Calculated properties

* intermetallic Au₅Ga (space group #11): r2SCAN ratio of absorption cross-section to particle volume for a small sphere suspended in water at wavelengths of 400 to 700 nm 23 μm²/μm³, ratio of absorption cross-section to particle volume for a small sphere suspended in water at wavelengths of 700 to 1350 nm 2.4 μm²/μm³
* Y₈SiAs₃Te₄ (space group #166): r²SCAN+rVV10 ratio of absorption cross-section to particle volume for a small sphere suspended in water at wavelengths of 400 to 700 nm 12 μm²/μm³, ratio of absorption cross-section to particle volume for a small sphere suspended in water at wavelengths of 700 to 1350 nm 12 μm²/μm³
* intermetallic LuV₂Al₂₀ (space group #227): r2SCAN ratio of absorption cross-section to particle volume for a small sphere suspended in water at wavelengths of 400 to 700 nm 9.5 μm²/μm³, ratio of absorption cross-section to particle volume for a small sphere suspended in water at wavelengths of 700 to 1350 nm 2.4 μm²/μm³
* calcium palladium zinc antimonide (Ca₂Pd₄ZnSb₃) (space group #115): r2SCAN ratio of absorption cross-section to particle volume for a small sphere suspended in water at wavelengths of 400 to 700 nm 30 μm²/μm³, ratio of absorption cross-section to particle volume for a small sphere suspended in water at wavelengths of 700 to 1350 nm 7.0 μm²/μm³
* lanthanum palladium selenide (La₂Pd₂Se) (space group #166): r²SCAN+rVV10 ratio of absorption cross-section to particle volume for a small sphere suspended in water at wavelengths of 400 to 700 nm 13 μm²/μm³, ratio of absorption cross-section to particle volume for a small sphere suspended in water at wavelengths of 700 to 1350 nm 5.2 μm²/μm³
* potassium sodium aluminum fluoride (K₃Na₂AlF₉) (space group #164): r2SCAN ratio of absorption cross-section to particle volume for a small sphere suspended in water at wavelengths of 400 to 700 nm 0.10 μm²/μm³, ratio of absorption cross-section to particle volume for a small sphere suspended in water at wavelengths of 700 to 1350 nm 3.6 μm²/μm³
* yttrium lead carbide (Y₃PbC) (space group #221): r2SCAN ratio of absorption cross-section to particle volume for a small sphere suspended in water at wavelengths of 400 to 700 nm 15 μm²/μm³, ratio of absorption cross-section to particle volume for a small sphere suspended in water at wavelengths of 700 to 1350 nm 4.7 μm²/μm³
* intermetallic TiHg (space group #123): r2SCAN ratio of absorption cross-section to particle volume for a small sphere suspended in water at wavelengths of 400 to 700 nm 16 μm²/μm³, ratio of absorption cross-section to particle volume for a small sphere suspended in water at wavelengths of 700 to 1350 nm 6.3 μm²/μm³
* BaMg11Pd (space group C2/m): r2SCAN ratio of absorption cross-section to particle volume for a small sphere suspended in water at wavelengths of 400 to 700 nm 15 μm²/μm³, ratio of absorption cross-section to particle volume for a small sphere suspended in water at wavelengths of 700 to 1350 nm 3.0 μm²/μm³
* BaAg3S3 (space group P63/m): r²SCAN+rVV10 ratio of absorption cross-section to particle volume for a small sphere suspended in water at wavelengths of 400 to 700 nm 1.9 μm²/μm³, ratio of absorption cross-section to particle volume for a small sphere suspended in water at wavelengths of 700 to 1350 nm 19 μm²/μm³
* intermetallic Mg₆AuGa (space group #139): r2SCAN ratio of absorption cross-section to particle volume for a small sphere suspended in water at wavelengths of 400 to 700 nm 7.9 μm²/μm³, ratio of absorption cross-section to particle volume for a small sphere suspended in water at wavelengths of 700 to 1350 nm 1.7 μm²/μm³
* scandium rhodium silver boride (Sc₂Rh₅AgB₂) (space group #127): r2SCAN ratio of absorption cross-section to particle volume for a small sphere suspended in water at wavelengths of 400 to 700 nm 14 μm²/μm³, ratio of absorption cross-section to particle volume for a small sphere suspended in water at wavelengths of 700 to 1350 nm 4.0 μm²/μm³
* intermetallic Sr₂PtAu₃Sn₄ (space group #115): r2SCAN ratio of absorption cross-section to particle volume for a small sphere suspended in water at wavelengths of 400 to 700 nm 23 μm²/μm³, ratio of absorption cross-section to particle volume for a small sphere suspended in water at wavelengths of 700 to 1350 nm 6.0 μm²/μm³
* intermetallic LaAu₄Al (space group #65): r2SCAN ratio of absorption cross-section to particle volume for a small sphere suspended in water at wavelengths of 400 to 700 nm 29 μm²/μm³, ratio of absorption cross-section to particle volume for a small sphere suspended in water at wavelengths of 700 to 1350 nm 4.3 μm²/μm³
* Zr₂NiPtCu₂In₂ (space group #115): r2SCAN ratio of absorption cross-section to particle volume for a small sphere suspended in water at wavelengths of 400 to 700 nm 12 μm²/μm³, ratio of absorption cross-section to particle volume for a small sphere suspended in water at wavelengths of 700 to 1350 nm 4.9 μm²/μm³
* intermetallic Sr₂Au₄In₂Al (space group #139): r2SCAN ratio of absorption cross-section to particle volume for a small sphere suspended in water at wavelengths of 400 to 700 nm 23 μm²/μm³, ratio of absorption cross-section to particle volume for a small sphere suspended in water at wavelengths of 700 to 1350 nm 3.6 μm²/μm³
* intermetallic Ti₂Pd₉Pt (space group #123): r2SCAN ratio of absorption cross-section to particle volume for a small sphere suspended in water at wavelengths of 400 to 700 nm 9.8 μm²/μm³, ratio of absorption cross-section to particle volume for a small sphere suspended in water at wavelengths of 700 to 1350 nm 2.7 μm²/μm³
* intermetallic NbWMo (space group #42): r2SCAN ratio of absorption cross-section to particle volume for a small sphere suspended in water at wavelengths of 400 to 700 nm 11 μm²/μm³, ratio of absorption cross-section to particle volume for a small sphere suspended in water at wavelengths of 700 to 1350 nm 3.8 μm²/μm³
* intermetallic NaPdHg (space group #74): r2SCAN ratio of absorption cross-section to particle volume for a small sphere suspended in water at wavelengths of 400 to 700 nm 27 μm²/μm³, ratio of absorption cross-section to particle volume for a small sphere suspended in water at wavelengths of 700 to 1350 nm 5.8 μm²/μm³
* Sr3Pd4Zn4 (space group I-43m): r2SCAN ratio of absorption cross-section to particle volume for a small sphere suspended in water at wavelengths of 400 to 700 nm 29 μm²/μm³, ratio of absorption cross-section to particle volume for a small sphere suspended in water at wavelengths of 700 to 1350 nm 5.5 μm²/μm³
* intermetallic CaMgIr (space group #62): r2SCAN ratio of absorption cross-section to particle volume for a small sphere suspended in water at wavelengths of 400 to 700 nm 18 μm²/μm³, ratio of absorption cross-section to particle volume for a small sphere suspended in water at wavelengths of 700 to 1350 nm 6.0 μm²/μm³
* Ni₃GeP (space group #8): r2SCAN ratio of absorption cross-section to particle volume for a small sphere suspended in water at wavelengths of 400 to 700 nm 17 μm²/μm³, ratio of absorption cross-section to particle volume for a small sphere suspended in water at wavelengths of 700 to 1350 nm 5.1 μm²/μm³
* intermetallic Y₂Pd₃ZnAl₄ (space group #115): r2SCAN ratio of absorption cross-section to particle volume for a small sphere suspended in water at wavelengths of 400 to 700 nm 32 μm²/μm³, ratio of absorption cross-section to particle volume for a small sphere suspended in water at wavelengths of 700 to 1350 nm 3.9 μm²/μm³
* Ca2Rh3IrGe4 (space group P-4m2): r2SCAN ratio of absorption cross-section to particle volume for a small sphere suspended in water at wavelengths of 400 to 700 nm 18 μm²/μm³, ratio of absorption cross-section to particle volume for a small sphere suspended in water at wavelengths of 700 to 1350 nm 6.6 μm²/μm³
* intermetallic Ru₂Pt (space group #139): r2SCAN ratio of absorption cross-section to particle volume for a small sphere suspended in water at wavelengths of 400 to 700 nm 6.3 μm²/μm³, ratio of absorption cross-section to particle volume for a small sphere suspended in water at wavelengths of 700 to 1350 nm 1.6 μm²/μm³
* Mg4CuGa (space group C2/c): r2SCAN ratio of absorption cross-section to particle volume for a small sphere suspended in water at wavelengths of 400 to 700 nm 8.9 μm²/μm³, ratio of absorption cross-section to particle volume for a small sphere suspended in water at wavelengths of 700 to 1350 nm 2.4 μm²/μm³
* lutetium copper germanide (Lu₃Cu₄Ge₄) (space group #71): r2SCAN ratio of absorption cross-section to particle volume for a small sphere suspended in water at wavelengths of 400 to 700 nm 11 μm²/μm³, ratio of absorption cross-section to particle volume for a small sphere suspended in water at wavelengths of 700 to 1350 nm 5.3 μm²/μm³
* CaAu4ZnAl2 (space group R-3m): r2SCAN ratio of absorption cross-section to particle volume for a small sphere suspended in water at wavelengths of 400 to 700 nm 18 μm²/μm³, ratio of absorption cross-section to particle volume for a small sphere suspended in water at wavelengths of 700 to 1350 nm 2.6 μm²/μm³
* In6Bi (space group R-3): r2SCAN ratio of absorption cross-section to particle volume for a small sphere suspended in water at wavelengths of 400 to 700 nm 5.6 μm²/μm³, ratio of absorption cross-section to particle volume for a small sphere suspended in water at wavelengths of 700 to 1350 nm 1.5 μm²/μm³
* Ta2Tc (space group I4/mmm): r2SCAN ratio of absorption cross-section to particle volume for a small sphere suspended in water at wavelengths of 400 to 700 nm 7.6 μm²/μm³, ratio of absorption cross-section to particle volume for a small sphere suspended in water at wavelengths of 700 to 1350 nm 5.2 μm²/μm³
* intermetallic Ag₁₂GaAl₆ (space group #148): r2SCAN ratio of absorption cross-section to particle volume for a small sphere suspended in water at wavelengths of 400 to 700 nm 15 μm²/μm³, ratio of absorption cross-section to particle volume for a small sphere suspended in water at wavelengths of 700 to 1350 nm 2.9 μm²/μm³
* barium silver germanide (BaAg₂Ge₂) (space group #139): r2SCAN ratio of absorption cross-section to particle volume for a small sphere suspended in water at wavelengths of 400 to 700 nm 19 μm²/μm³, ratio of absorption cross-section to particle volume for a small sphere suspended in water at wavelengths of 700 to 1350 nm 11 μm²/μm³